Within r²SCAN, Pt6NiCoMn8 (Cmmm, orthorhombic) is found to have a maximum local magnetic moment of 4.02 μ_B, a net magnetization of 0.03 T, a spin polarization ratio at the Fermi energy (absolute value) of 73 % and an energy change from FM to the most stable non-FM ordering of -69 meV per magnetic atom.
Within r²SCAN+rVV10, VW4MnZn6Al12 (Pm) is found to have a maximum local magnetic moment of 2.84 μ_B, a net magnetization of 0.00 T, a spin polarization ratio at the Fermi energy (absolute value) of 0.00 % and an energy change from FM to the most stable non-FM ordering of -41.3 meV per magnetic atom.